Simulation summary

HSE06 at r2SCAN's lattice gives Be replacing Ga next to O replacing As in zinc-blende GaAs (space group F-43m) (trigonal C_3v center, charge q = 0) an average O–Ga bond length (3 bonds of the defect O, 64-site supercell, single k-point) of 2.012 Å and an average Be–As bond length (3 bonds of the defect Be, 64-site supercell, single k-point) of 2.208 Å. r2SCAN-D4//rev-vdW-DF2 predicts that solid Pt(C9H12F6NO2)2 (C9H12F6NO2 has SMILES COCCN=C(C)CC([O-])(C(F)(F)F)C(F)(F)F) (molecular lattice, sp. gr. P-1, primitive-cell Z = 1, hypothetical packing borrowed from the Pd congener) (remark: the same calculation in rev-vdW-DF2 missed its lab check on differences between like compounds) has a ΔE_sub (static, no vibrations) of 154.5 kJ mol⁻¹, a latent heat of sublimation at 298 K of 148.7 kJ mol⁻¹ and a D4 contribution to ΔE_sub (static) of 87.5 kJ mol⁻¹. B2GP-PLYP-D3(BJ)//ωB97X-D3(BJ) gives the gas-phase dissociative ionization e⁻ + Si(OMe)3(dmae) → Si(OMe)2(dmae) + OCH3⁺ (rearranged) + 2 e⁻ (dmae: 2-dimethylaminoethoxo) (remark: not checked against measurements) a 0 K thermochemical threshold energy of 12.33 eV. DD-PBE0 on HSE06 geometries gives Si replacing Al next to an Al-site vacancy in wurtzite AlN (charge 0, spin 1, about C1 symmetry, nucleus: Al with 4 N at 1.86 to 1.92 Å, 5.03 Å from the atom with the most spin) (remark: the isotropic part lacks core polarization) an a_iso(²⁷Al) of -14.9 MHz and a b(²⁷Al) = (A_∥ − A_iso)/2 of 0.63 MHz. G0W0@ωB97X-D3(BJ)//ωB97X-D3(BJ) gives gaseous CoH(iPr-amd) (name: (N,N'-diisopropylacetamidinato)hydridocobalt) (remark: not checked against measurements) a binding energy of occupied level 25 counted down from the HOMO, degenerate levels counted once of 13.7 eV, a binding energy of occupied level 26 counted down from the HOMO, degenerate levels counted once of 13.8 eV, a binding energy of occupied level 27 counted down from the HOMO, degenerate levels counted once of 14.0 eV, a binding energy of occupied level 28 counted down from the HOMO, degenerate levels counted once of 14.3 eV, a binding energy of occupied level 29 counted down from the HOMO, degenerate levels counted once of 14.4 eV and a binding energy of occupied level 30 counted down from the HOMO, degenerate levels counted once of 14.7 eV. CCSD(T)//ωB97X-D3(BJ) predicts that the CO⁺ + Ni(C2H4)(CO) + 2e⁻ fragmentation channel of gas-phase Ni(C2H4)(CO)2 under electron impact (remark: not checked against measurements; some of this molecule's thresholds have a large triples correction) has a 0 K thermochemical threshold energy of 15.64 eV. rev-vdW-DF2 gives the reaction Ti(C6H6)2* → Ti(cyclo[CCHCHCHCHCH])(C6H6)* + H* on Si-terminated C54-TiSi2(111) precovered with 3.9 N(CH3)2 per nm² (simulation cell of 1.82 nm² in the surface plane) (remark: this method missed its lab check on clean surfaces' barriers; the surface itself rearranges; the layer rearranges into a higher form than its reference, and a lower one may exist; the search may have missed a lower arrangement of the layer) an activation energy from the adsorbed reactant of 1.82 eV and an E_a,app (from the gas-phase reactant) of 1.29 eV. r²SCAN predicts that an O atom (bonded to 3 In; 3.36 Å from the defect) at an O vacancy holding two H (charge +2; as one H on metal and a hydroxyl; the missing O was bonded to 3 In; nearest metals In at 2.2 Å, In at 2.3 Å, In at 2.4 Å, In at 3.2 Å and In at 3.2 Å) in In2O3 in the amorphous state (remark: not checked against measurements; a learned potential made the glass; without the cell's charged background, about 0.2 eV higher per unit of positive charge; with the core hole its sign may differ) has an initial-state O 1s binding energy relative to the average for oxygen in the defect-free film of -0.45 eV and an O 1s binding energy shift in the initial-state approximation, relative to the same atom without the defect of 0.08 eV. HISS + one-dimensional multiphonon theory with HSE06 coupling gives N replacing O next to a Zn-site vacancy in wurtzite ZnO (space group P6_3mc) (net magnetization 1 μB (q = 0), 2 μB (q = -1), metastable geometry for q = 0) (remark: one charge is never the lowest (negative U); may be a broken-symmetry spin state; from an extrapolated curve; such values missed their lab check badly, and real capture can be far faster) a direct non-radiative multiphonon capture cross-section for electrons at room temperature, defect initially in charge state 0 of 1.1e-19 cm². HSE gives the (V_O + F) complex near the SiO2/Si0.75Ge0.25(110) interface with Si0.75Ge0.25 coherently strained to Si (distance from interface 1 into the amorphous SiO2: 0.3 Å) (remark: one site in one model) a total spin magnetization in charge state +1 of 0.00 μ_B, a shortest bond distance from the F atom, to a neighbouring Si, charge state +1 of 1.704 Å and an intrinsic atomic orbital charge, F atom, q = +1 of -0.46 e. rev-vdW-DF2//r2SCAN+rVV10 predicts that the removal of one surface atom as GeH(g) on (110) surface of germanium with one H atop every top-layer Ge atom (lateral cell area of 1.36 nm²) (remark: not checked against measurements; an upper bound) has a removal energy at the easiest site found, with any ligands taken from the surface of 4.51 eV. HISS predicts that an O vacancy near the interface in HfO2/SiO2/Si(001) (0.3 Å into the Si from interface 1, the upper (001) face of Si against SiO2, total charge 0, reaction: Si-Si + H2O → Si-OH + H-Si) (remark: one path at one site in one model; the molecule starts bonded to another atom; not checked against measurements) has an IS energy referenced to the separated reactants, neutral site and gas-phase H2O of -1.57 eV.